DFT results

r2SCAN+D3(BJ)-ATM predicts that Nb2W2S7Se (P1, #1) has a DOS within ~0.4 eV of EF of 0.457 states/eV per atom.
r2SCAN predicts that a substitutional antimony impurity at the cadmium site in stannite Cu2CdSiTe4 (I-42m, #121) (1 in 4) has a cell parameter a of 6.245 Å, a c-axis length of 11.68 Å, a doped-site bond distance d_avg, averaged over the 4 nearest neighbours of 2.986 Å and a relative change in mean atomic volume of 1.666 %.
PBEsol gives a film with its surfaces parallel to the (100) planes of TiGeO4 (about 9 Å thick (on the ordered crystal's own axes), with Hf for the outermost Ti) an electron affinity of 3.86 eV.
r2SCAN+rVV10 predicts that a substitutional magnesium impurity at the zinc site (site 2 of 3) in Y2AgZn4Al3 (C222, #21) (1 in 12) (remark: doubtful) has a DOS within ~0.4 eV of EF of 0.357 states/eV per atom.
PBEsol gives a (110) slab of Mg3Sc4Hf (P4/mmm, #123) (6.8 Å film) an electron work function of 3.39 eV.
MACE-MPA-0 (machine-learned potential) predicts that Ba3O2 (I41md) has a formation energy from the elements of -2.02 eV per atom.
PET-OMat-S (machine-learned potential) predicts that Nb2NiSi2 (Immm) has a formation energy from the elements of -0.70 eV per atom.
r2SCAN gives Pt substituting for Al in AgAlS2 (P3m1) (1 in 9) a theoretical widest gap in the density of states around EF of 1.588 eV and a theoretical gap between the highest occupied and lowest unoccupied levels of 0.000 eV. In the lab, undoped AgAlS2 (chalcopyrite, I-42d) shows a band gap of 3.13 eV.
r2SCAN+SOC gives a substitutional tellurium impurity at the phosphorus site in Ta4CoP (I422, #97) (1 in 4) an energy of substitution of 3.62 eV.
HSE06 gives a (010) slab of Rh4NiZn (C2/m, #12) (15.7 Å film) (remark: doubtful: it includes the strain energy of another functional's geometry) a surface energy γ of 2.48 J/m2.
HSE06 predicts that a (110) film of IrIn2 (about 9 Å thick, with Mg for the outermost In) has an electron work function of 3.83 eV.
HSE06 gives a neutral interstitial nitrogen atom in YNb2Fe2 (I4/mmm, #139) (25-atom cell) a DOS within ~0.4 eV of EF of 0.514 states/eV per atom.
r2SCAN gives Ag2PdO2 (C2/m, #12) a cell parameter a of 10.02 Å, a cell length b of 2.996 Å and a c-axis length of 5.103 Å.
r2SCAN gives a neutral tin-site vacancy in VSnS4 (Imma, #74) (36-atom cell) a DOS within ~0.4 eV of EF of 0.399 states/eV per atom, a spin polarization P close to the Fermi level of 45.62 %, a total spin magnetic moment of the cell of 2.515 μ_B and a largest atomic spin magnetic moment of 1.093 μ_B.
SevenNet-0 (machine-learned potential) predicts that a (10-10) slab of Au2In6Sn (P-3m1, #164) (12.1 Å film) has a surface energy γ of 0.37 J/m2.
PBEsol gives a (010) slab of TiVO4 (Imm2, #44) (3.8 Å film) (remark: doubtful) a magnetization M of 0.12 μB/atom.
PBEsol gives neutral antisite gold on the aluminum sublattice (site 2 of 3) in Sr2MgAu3Al4 (P-4m2, #115) (30-atom cell, from the pure elements) an E_f of 0.58 eV.
r2SCAN gives a substitutional bismuth impurity at the selenium site (site 3 of 3) in Cs2La2SSe3 (P3m1, #156) (1 in 12) a total spin magnetic moment of the cell of 1 μ_B and a largest atomic spin magnetic moment of 0.511 μ_B.
SCAN gives Ta7Ag (Im-3m, #229) a reflectance at 589 nm of 64.73 %, a refractive index at 589 nm of 2.776, an imaginary part of the refractive index at 589 nm of 4.150, a refractive index at 193 nm of 1.401 and an imaginary part of the refractive index at 193 nm of 2.889.
WC gives a substitutional cadmium impurity at the tin site in ScAgSn (P63mc, #186) (1 in 12) (remark: doubtful: it includes the strain energy of another functional's geometry) an energy of substitution of 1.19 eV.
PBEsol gives a film with its surfaces parallel to the (10-10) planes of Ni6Zn2Ge (about 12 Å thick (on the ordered crystal's own axes)) a theoretical bandgap energy of 0.00 eV.
PBEsol gives the (010) surface of SrAuSbTe3 (P21/m) (11.0 Å film) a surface energy γ of 0.44 J/m2.
PBEsol predicts that a (110) slab of PrCrO4 (I41/amd, #141) (10.2 Å film) has a surface energy γ of 0.65 J/m2.
SG4 predicts that a (001) slab of IrPTe (P213, #198) (12.0 Å film) has an electron affinity of 4.48 eV.